Calculated properties

crystal; symmetry; case; theory; remark; result
an SnS-type monolayer of GeS; -; at -2% biaxial strain, uniform polarization reversal at fixed lattice; GGA-PBEsol; not checked against measurements; switching barrier 60.68 meV per 4-atom cell
gaseous CrF4; -; name: chromium tetrafluoride; ωB97M-V//ωB97X-D3(BJ); -; "Cr 3d share of the orbital emptied by vertical ionization 58 %; F 2p share of the orbital emptied by vertical ionization 35 %; share of the orbital emptied by vertical ionization that lies outside the free atoms' occupied shells 7 %; root-mean-square radius of the orbital emptied by vertical ionization 1.1 Å"
Ti-doped monoclinic HfO2 (P21/c) with 18.8% of cation sites substituted; -; stress-free, one quasi-random Hf26Ti6O64 cell; r²SCAN+rVV10; -; "mean Bader charge of Ti 2.35 e; mean Bader charge of Hf 2.72 e; mean Bader charge of O -1.33 e"
cluster of 2 Rh atoms on adsorbate-free Ge(100) in the p(2×2) buckled-dimer reconstruction; -; lowest form found, including any reaction with the surface; GGA-PBEsol; "the same calculation in r2SCAN+rVV10 missed its lab check; an atom lies within the surface; may include a change of the surface itself; it reacts with the surface, and a lower structure may well be missing"; binding energy per atom against isolated adatoms (positive if bound) 0.68 eV
parallel bilayer of H-MoTe2 in AbA AbA stacking; -; under a vertical pressure of 1 GPa, sites lettered from the bottom, anions in capitals; LDA; not checked against measurements; "energy (enthalpy) relative to AbA BcB stacking 142.88 meV per unit cell; interlayer spacing between the facing atomic planes 3.991 Å"
the gas-phase dissociation ScO(OH)⁻ → Sc(OH)⁻ + O; -; -; ωB97M-V//ωB97X-D3(BJ); not checked against measurements; dissociation energy at 0 K 6.94 eV
Cu(CH3C(O)CHC(CH2)O)(acac) adsorbed on Cu(111); -; acac: acetylacetonate; r²SCAN+rVV10//rev-vdW-DF2; the same calculation in rev-vdW-DF2 missed its lab check; formation energy (against Cu(s), CH4(g), H2O(g) and H2(g)) 11.30 eV
reaction ReO2Cl2(g) + e⁻ → ReO2Cl⁺(g) + Cl(g) + 2e⁻; -; -; ωB97M-V//ωB97X-D3(BJ); not checked against measurements; thermochemical threshold energy at 0 K 13.07 eV
gas-phase dissociative ionization e⁻ + HNEtMe → CH3NHCHCH3⁺ + H + 2 e⁻; -; parent molecule: ethylmethylamine; PBE0-D3(BJ)//ωB97X-D3(BJ); -; thermochemical threshold energy at 0 K 9.05 eV
a-SiO2 with a surface OH coverage of 4.1 per nm²; -; "(cyclopentadienyl)tris(dimethylamido)hafnium adsorbed on a full inhibitor layer of HCOOH (bound by HCOOH + OH* → CHO2* + H2O; 4.1 per nm²), less one molecule per cell,, 1.45 nm² cell"; r²SCAN+rVV10; "not checked against measurements; one patch of a glass that a learned potential made; the slab has a lower form"; molecular adsorption energy (negative if bound) -1.06 eV
gas-phase ligand exchange Cu(P(CH3)3)(acac) + AlH3 → CuH(P(CH3)3) + AlH2(acac); -; acac: acetylacetonate; r²SCAN-D4//ωB97X-D3(BJ); not checked against measurements; reaction enthalpy at 298 K -134.6 kJ/mol
unsupported (101) nanosheet comprising 6 cationic layers of orthorhombic Pca21-Hf0.5Zr0.5O2; -; polar axis c, Hf and Zr in alternate planes, with 1 × (OH⁻ added on the positive face and H⁺ added on the negative face) per 37 Å² cell; LDA on r²SCAN+rVV10 geometries; "not checked against measurements; sensitive to the arrangement of H"; vacuum level at the polarization's positive face minus that at its negative face -0.02 eV
otherwise saturated H/Si(110) surface; -; "reaction SiH2CH3* + H* → SiH2* + CH4(g) (elimination from an adsorbed fragment; the group's CH3 leaves with the other site's H) at two bonded surface atoms (Si-SiH2CH3 and Si-H), 1.25 nm² cell"; transition-state theory on RPBE//r²SCAN+rVV10; not checked against measurements; "log10 of the rate constant of crossing the barrier in s⁻¹ (400 °C) -6.5; log10 of the rate constant of crossing the barrier in s⁻¹ (600 °C) -1.9; log10 of the rate constant of crossing the barrier in s⁻¹ (800 °C) 1.0; log10 of the rate constant of crossing the barrier in s⁻¹ (1000 °C) 3.0"
(0001) surface of ruthenium with a quarter monolayer of oxygen in a (2×2) array of hcp hollows, following uptake of 7.9 fluorine atoms per square nanometer; -; removal of one surface atom as RuO2F2(g), 1.01 nm² cell; r²SCAN+rVV10; "not checked against measurements; an upper bound"; removal energy (at the easiest site found, with any ligands taken from the surface) 8.29 eV
gaseous SiF3(NMe2); -; name: (dimethylamino)trifluorosilane; binary-encounter-Bethe (BEB) theory on Hartree-Fock orbitals with an ωB97M-V threshold; not checked against measurements; "peak total electron-impact ionization cross section 11.8 Å²; electron energy at the peak of the ionization cross section 96 eV"
H_i defect in amorphous Ga-Zn oxide, cation ratio Ga:Zn = 2:1; -; 32 sampled sites that can trap electrons, Fermi level at the conduction band minimum; DD-PBE0; a learned potential made the glass; "share of sites whose stable charge is -1 97 %; share of sites whose stable charge is +1 3 %"
aqueous reaction in which ethaneperoxoic acid oxidizes Ge(OH)3-H at its Ge–H bond; -; 3 further explicit waters, etchant at 1 mol/L, multistep oxidation; LC-ωPBE-D3(BJ)/SMD//B3LYP-D4; "this method missed its lab check; B3LYP-D4 and ωB97M-V disagree, so the saddle may be misplaced; ωB97M-V's barriers for Ge and SiGe are far above those from measured etch rates"; "Gibbs energy barrier at 25 °C (largest rise from the reactants or any minimum reached first) 155.6 kJ/mol; log10 of the Eyring rate per bond in s⁻¹ (25 °C, 1 mol/L of etchant) -14.5"
reaction AlH2(acac)* → AlH2* + acac* on Al-terminated RuAl(100); -; acac: acetylacetonate; RPBE//rev-vdW-DF2; this method puts whole depositions too far uphill; reaction energy (each species adsorbed separately) 0.77 eV
I substituting for one Al atom in the top layer of Al/Ni-terminated NiAl(110); -; I relaxes off the site; rev-vdW-DF2; "this method missed its lab check on pure metals; metastable, as the impurity lies lower away from the site"; "substitution energy (I taken from gaseous HI minus ½ H2, Al returned to solid Al) 0.44 eV; segregation energy (from the like site 4.2 Å deep, negative if this site is favored) -3.95 eV"
isolated H⁰–Rb⁰ atom pair; -; lowest electronic state found, relative to the separate atoms; scalar-relativistic ωB97M-V; not checked against measurements; "interaction energy (0.05 Å apart) 7143.8 eV; interaction energy (0.07 Å apart) 4477.6 eV; interaction energy (0.1 Å apart) 2630.4 eV; interaction energy (0.125 Å apart) 1835.0 eV; interaction energy (0.15 Å apart) 1335.8 eV; interaction energy (0.2 Å apart) 769.7 eV"
H-terminated Si(001)-(2×1); -; "reaction Si2H6(g) + H* → SiH3* + SiH4(g) (exchange with a surface group; the two bonds swap partners) at a surface Ge atom next to Ge, 2.36 nm² cell"; RPBE//r²SCAN+rVV10; not checked against measurements; "adsorption energy before reaction (negative if bound) 0.40 eV; reaction energy (from the separated reactants to the separated products) -0.22 eV; reaction energy (from the separated reactants to the adsorbed products, before desorption) -0.04 eV; desorption energy of the gaseous product -0.18 eV"
monoclinic InGaZnO4; P2/m, #10; aluminum–fluorine complex (Al_Ga–F_i), Ga and Zn ordered in rows, charge 0, spin 1/2, about C1 symmetry, nucleus: Al with 1 F at 1.78 Å and 5 O at 1.83 to 2.07 Å, part of the defect, 2.07 Å from the atom with the most spin; PBEsol on HSE06 geometries; the isotropic part lacks core polarization; "isotropic ²⁷Al hyperfine coupling a -8.98 MHz; axial ²⁷Al hyperfine coupling b (A∥ = a + 2b) 0.92 MHz"
organosilicate glass (SiCOH) with CH2 as a quarter of its bridges (modelled as Si32C16O48H32); -; one Ar atom, at one cell's lowest site, centred 2.8 Å from the nearest atom of the undisturbed glass, closest contact Ar to H 2.83 Å; r²SCAN on r²SCAN+rVV10 geometries; "not checked against measurements; the glass is a bond-switching model"; solution energy (from the free gas, negative if bound) -0.08 eV
gas-phase reaction ZrMeCl3 → ZrMeCl2 + Cl; -; -; a collision-limit estimate on CCSD(T)//PBE0-D3(BJ); not checked against measurements; "log10 of an upper bound on the high-pressure rate constant in s⁻¹ (200 °C) -36.8; log10 of an upper bound on the high-pressure rate constant in s⁻¹ (300 °C) -27.3; log10 of an upper bound on the high-pressure rate constant in s⁻¹ (400 °C) -20.7"